Computed values

clean NiSi(010) (Pnma setting, b the shortest axis), surface Si atom (bonded to 4 Ni and Si, and to P of the adsorbate; 0.1 Å above the adsorbate-free surface's top heavy atom; one of 2 alike) beside reacted PCl3 (split into Cl2P (on Ni and Si) and Cl (on Si)), surface coverage 0.89 nm⁻² / PBEsol ΔSCF on r²SCAN+rVV10 geometries (remark: its lab check passed, but had no case like this; the thin slab distorts; the surface is metastable, as it has a lower form; other products may be lower) / Si 2p3/2 BE (vs. EF, one-point calibration to experiment): 99.67 eV / Si 2p3/2 BE shift from the substrate signal: -0.10 eV